Calculated properties

Task: estimate the HSE result for orthorhombic Ni5Pt7 in Pmm2, #25.
Answer: theoretical band-gap energy 0.0 eV